DFT results

- monoclinic hafnium dioxide, ($\mathrm{Cu_{i}}$ + $\mathrm{Al_{Hf}}$) complex, charge -1, spin 1/2, about C1 symmetry, nucleus: Hf with 7 O at 2.07 to 2.26 Å and 1 Cu at 2.71 Å, 2.71 Å from the atom with the most spin: DD-PBE0 on HSE06 geometries (remark: this charge is never the stable one) N↑ − N↓ in the atom's Voronoi cell 0.117 electrons
- 4H-SiC (space group P63mc), F on C's site next to vanadium (V, which isn't a vacancy) on Si's site, 4H polytype, charge +3, spin 1/2, on the quasi-cubic site of C and the quasi-cubic site of Si, about C1 symmetry, nucleus: Si with 4 C at 1.85 to 1.94 Å and 1 V at 2.62 Å, 2.62 Å from the atom with the most spin: PBEsol on HSE06 geometries N↑ − N↓ in the atom's Voronoi cell 0.024 electrons